{"formula": "gas-phase reaction of Pt(CH3)2(CO)2 with N2H4 giving the oxidative-addition product Pt(CH3)2(NH2)2(CO)2", "xc": "PW6B95-D3(BJ)//ωB97X-D3(BJ)", "remark": "the same calculation in ωB97M-V missed its lab check on transition metals' reaction enthalpies", "ΔH of reaction at 298 K [kJ/mol]": 65.9}
{"formula": "an N vacancy with added F near the interface of Si3N4 on Si(001)", "case": "3.7 Å into the amorphous Si3N4 from interface 1", "xc": "HISS", "remark": "one site in one model; shallow levels aren't counted", "q(EF = E_VBM), Si [e]": 2, "equilibrium charge state at EF = EC in Si [e]": 0.00}
{"formula": "reaction Ru(EtCp)(dmpd)(g) + 13/3 HCHO(g) → Ru(s) + 7 C2H2(g) + 13/3 CO(g) + 22/3 H2(g)", "case": "dmpd: 2,4-dimethylpentadienyl", "xc": "RPBE//rev-vdW-DF2", "remark": "this method missed its lab check, putting depositions too far uphill", "ΔE_elec of reaction [eV]": 17.13, "Gibbs free energy of reaction at 200 °C and 1 bar partial pressure of each gas [eV]": 5.81, "Gibbs free energy of reaction at 300 °C and 1 bar partial pressure of each gas [eV]": 3.86, "Gibbs free energy of reaction at 400 °C and 1 bar partial pressure of each gas [eV]": 1.90}
{"formula": "transition state for gas-phase ligand exchange between SiHCl3 and In(CH3)3 to give SiHCl2CH3 and In(CH3)2Cl", "case": "singlet PES", "xc": "ωB97X-D3(BJ)", "bond-forming In···Cl distance [Å]": 2.60, "Mayer bond order of the developing indium–chlorine bond": 0.33}
{"formula": "As dangling bond (backed by one As, one Ga and one In) with added SH near the interface of Al2O3 on As-terminated In0.5Ga0.5As(001)", "case": "1.3 Å deep in In0.5Ga0.5As, measured from interface 2, its As-terminated (001) bottom face adjoining Al2O3", "xc": "DFT-HSE06", "remark": "one site in one model; the passivant doesn't stay bonded at the defect; the defect moves or rebonds away from this site; its depth differs with its charge; this method missed its lab check", "isotropic As-75 hyperfine coupling constant of the atom with the largest spin density, charge state -1 [MHz]": 82.4}
{"formula": "an extra F atom in amorphous Ti47N33O20", "case": "in one cell, at the highest saddle of the easiest endless path, with nearby atoms Ti 1.94, Ti 1.97, Ti 2.01 Å away, without zero-point energy", "xc": "RPBE on rescaled r2SCAN geometries", "remark": "not checked against measurements; the glass itself settled at a site, which makes this unsure; the glass itself settled at a saddle, which makes this unsure; a most stable site has a host atom moved to another place, and a lower one may have been missed; for H in metallic glasses such barriers are mostly above the measured ones; a learned potential made the glass", "diffusion activation energy ED [eV]": 2.83}
{"formula": "reactant complex of the gas-phase ligand exchange Hf(N(CH3)2)3Cp + AlH3 → HfH(N(CH3)2)3 + AlH2Cp", "case": "spin multiplicity 1", "xc": "ωB97M-V//ωB97X-D3(BJ)", "remark": "not checked against measurements", "ΔH(298 K) relative to separated reactants [kJ/mol]": -163.5}
{"formula": "zinc blende ZnS", "case": "no applied stress or strain", "xc": "DFT-PBEsol", "unit-cell edge length a [Å]": 5.356}
{"formula": "intermediate of the gas-phase oxidative addition Ru(dmbd)(CO)2 + PH3 → RuH(dmbd)(PH2)(CO)2", "case": "singlet, with both the old and the new bonds; dmbd: 2,3-dimethylbutadiene", "xc": "ωB97X-D3(BJ)", "ΔS with respect to the free reactants at 298 K and 1 bar [J/(mol K)]": -161.0, "total Hirshfeld charge of the reactant 1 fragment [e]": 0.03}
{"formula": "TiN(100) (clean surface)", "case": "C atom (bonded to H, 2 C and Hf; one of 10 alike) of intact adsorbed HfCp2Cl2, coverage 0.86 × 10¹⁴ cm⁻²", "xc": "r2SCAN ΔSCF on r2SCAN+rVV10 geometries", "remark": "not checked against measurements; the hole is probably overscreened in this small cell; a charge-transfer final state, so the main line may lie higher", "core-level C 1s binding-energy shift (relative to C bonded to H, 2 C and Hf in gaseous HfCp2Cl2, after adding the adsorbate-free surface's work function) [eV]": -2.44, "final-state (screening) part of the C 1s shift (relative to C bonded to H, 2 C and Hf in gaseous HfCp2Cl2, after adding the adsorbate-free surface's work function) [eV]": -2.39}
{"formula": "Si3N4/Al0.25Ga0.75N (polar faces)", "case": "N dangling bond (backed by two Si and one Ga) (charge 0; spin moment 1 μB; 1.1 Å into the amorphous Si3N4 from the interface at the metal face (0001) of Al0.25Ga0.75N; nearest its centre are N at 0.0 Å, Si at 1.8 Å and Si at 1.8 Å) in a stack", "xc": "PBEsol on HSE06 geometries", "remark": "atoms' shifts narrowly missed their lab check; one small model of the interface", "change in initial-state N 1s binding energy caused by the defect at one atom 0.0 Å from its centre [eV]": 0.15, "initial-state contribution to the defect-induced Si 2p binding-energy shift ΔEB, averaged over 2 atoms at a distance of 1.8 Å from the defect center [eV]": -0.13, "change in initial-state Ga 2p binding energy caused by the defect at one atom 2.0 Å from its centre [eV]": -0.09, "change in initial-state N 1s binding energy caused by the defect at one atom 2.5 Å from its centre [eV]": 0.32, "change in initial-state N 1s binding energy caused by the defect at one atom 2.6 Å from its centre [eV]": 0.20, "change in initial-state N 1s binding energy caused by the defect at one atom 2.7 Å from its centre [eV]": 0.06}
{"formula": "GaN(0001) with OH on 75% and H2O on 25% of the top-layer Ga atoms", "case": "reaction O-H* + AlMe3 → O-AlMe2* + CH4 (first ligand exchange), surface cell area 1.05 nm²", "xc": "r2SCAN+rVV10", "remark": "other bonds change too; the polar slab has an unscreened field", "ZPE(TS) − ZPE(adsorbed state) [eV]": -0.08, "zero-point energy correction to the adsorption energy before reaction [eV]": 0.07}
{"formula": "alpha-quartz germanium oxide", "sg": "P3_121, #152", "case": "complex formed by a N dopant on an O site and an interstitial H atom, charge 0, C1 symmetry, local vibrational mode: the highest of 3, mainly a stretch of N-H", "xc": "DFT-r2SCAN", "H→D isotope shift of the defect's harmonic vibrational frequency [cm-1]": -920.9, "ratio of harmonic wavenumbers before and after replacing the H atom in the defect with deuterium": 1.369, "isotopic shift in harmonic frequency on replacing the defect's ¹⁴N with ¹⁵N [cm-1]": -7.4}
{"formula": "α-cristobalite SiO2(101) with a single-silanol density of 4.9 nm⁻²", "case": "band of the Si-O stretch of OH bonded to Si (mixed with the bend of OH bonded to Si; motion of the slab's own bonds; 6 modes per cell) at the reacting site before the step O-H* + SiMe3(OMe) → O-SiMe2(OMe)* + CH4, 1.6 nm² supercell", "xc": "DFT-PBEsol", "average length of the stretching bonds [Å]": 1.641}
{"formula": "perovskite BaTiO3", "case": "(001) film clamped to the lattice of LaNiO3, space group P4mm", "xc": "DFT (LDA)", "remark": "not checked against measurements", "calculated band-gap energy [eV]": 1.91}
{"formula": "hydroxylated α-Al2O3(0001) (15.3 bridging OH/nm²)", "case": "Cl atom (in Cl5Ga2; bonded to 2 Ga) of the adsorbed product of the step O-H* + Ga2Cl6 → O-Ga2Cl5* + HCl, coverage 0.73 × 10¹⁴ cm⁻²", "xc": "r2SCAN on r2SCAN+rVV10 geometries", "remark": "the product may have lower forms", "initial-state Bader charge of Cl (no core hole) [e]": -0.58, "Bader charge of Cl with the core hole (hole charge included) [e]": 0.07, "extra electrons in the adsorbate's Bader volumes with the core hole relative to the ground state (overestimate of charge transfer)": 0.19}